DFT results

Y3Cu2Ga7 (Cmmm) by r²SCAN => width of the energy window where the principal components of Re ε differ in sign 0.00 eV, C*ab 3, L* value 79, a* (+ red, − green) 3, b* 2, minimum plasma energy over polarizations 2.65 eV
CdAlSbS (Pca21) by r²SCAN => average volume per atom 27 Å3/atom
orthorhombic ZrO2 (Pca21, orthorhombic) by r²SCAN => calculated density 5.98 g/cm3, E_hull (compound itself excluded from the hull) 17 meV per atom, cohesive energy Ec 7.50 eV atom⁻¹; vs expt.: ZrO2 (P21/c): cohesive energy = 7.59 eV per atom (atomization enthalpy at 298 K, from measured heats, thermochemical cycle); ZrO2 (phase not stated): density = 6.1 g/cm³ (structural zirconia ceramic)
orthorhombic Al2Y5Te2 (Cmce, orthorhombic) by Meep, on r²SCAN => WGP extinction ratio at 365 nm 17.8 dB, wire grid polarizer transmission (365 nm) 67 %
Si2Se (P21212) by HSE06+D3 => calculated smallest direct gap 0.77 eV, calculated density 3.64 g/cm3, E_hull (compound itself excluded from the hull) 144 meV per atom
tetragonal AlMg2CuSe4 (I-42m, tetragonal) by r²SCAN with the gap of HSE06, with independent particles => film extinction coefficient at 248 nm 0.70, film refractive index at 248 nm 2.58
monoclinic OsTh3Te2(0 2 1) surface (C2/m, monoclinic) by r²SCAN => work function φ 3.4 eV
monoclinic Co7Fe3 (C2/m, monoclinic) by r²SCAN, for the best-conducting or the mean polarisation (remark: above a zero of ε1 at 2.46 eV that is too damped to count) => lowest plasmon energy (best-conducting or mean polarization) 15.64 eV